DFT results

Compound & Symmetry & System & Theory & Remark & Result & lab value \\
\hline
YSnSbS4 & - & free-standing 2D crystal, on the lattice of ScSnSbS4 & AM05 & doubtful & IP 5.4 eV & - \\
ordered GeS0.5Se0.25Te0.25 & Pm, no. 6 & - & rev-vdW-DF2 & - & hole conductivity effective mass (directional harmonic mean) 0.656 m_0 & - \\
YBa2Cu3O7 & Pmmm & -0.5% biaxial strain in the (001) plane & PET-MAD-S 1.6 (machine-learned potential) & - & total energy per atom referenced to zero strain 0.670 meV per atom; direction-averaged in-plane stress σ_ip (positive for tension) -1.632 GPa & - \\
Sr2MoVO6 & Fmm2 & - & PBE+U & - & lattice parameter a 7.948 Å; b lattice parameter 8.002 Å; lattice parameter c 16.06 Å & - \\
Ba2LaPO6 & Fm-3m, no. 225 & - & WC & - & average electron effective mass 0.54 m_0 & - \\
Ca2ZrPbO6 & P4/mmm, no. 123 & - & MACE-MPA-0 (machine-learned potential) & - & average volume per atom 15 Å³ per atom & - \\
K2Pb2Si2O7 & P-3, no. 147 & - & HSE06@PBE & - & calculated lowest direct bandgap 4.422 eV & - \\
nantokite (cuprous chloride) & - & started as zinc blende & CHGNet 0.3.0 (machine-learned potential) & - & VRH shear modulus G 5.39 GPa; VRH-averaged elastic modulus E 15.71 GPa; total energy per atom referenced to the wurtzite (B4) structure -1.77 meV per atom; ν_VRH 0.458; polycrystalline longitudinal sound velocity 4.076 km/s; polycrystalline shear wave velocity 1.136 km/s & shear modulus 8.9 GPa, Young's modulus 24.8 GPa, Poisson's ratio 0.396 (zincblende, Hill average from single-crystal stiffnesses, ultrasonic pulse), longitudinal speed of sound 3.512 km/s (zincblende, Hill average from single-crystal stiffnesses, ultrasonic pulse), transverse speed of sound 1.456 km/s (zincblende, Hill average from single-crystal stiffnesses, ultrasonic pulse) \\
TaNbO5 & P2/m, no. 10 & - & PBEsol+U & doubtful & average electron effective mass 0.65 m_0 & - \\
CsRbMgSe2 & P-4m2, no. 115 & - & DFT (LDA) & - & lowest q = 0 optical phonon frequency ν_opt (minus sign if imaginary) 51.58 cm-1 & - \\
Co4Ni3Cu & Pmmm, no. 47 & -1.5% uniaxial strain along [010] & EAM (force field) & - & total energy per atom referenced to zero strain 0.816 meV per atom; uniaxial stress (tension positive) -1.554 GPa & - \\
TaMo3 & I4/mmm, no. 139 & - & r2SCAN+D3(BJ)-ATM+SOC & - & density of electronic states g(E) within roughly 0.4 eV on either side of the Fermi level 0.471 states/eV per atom & - \\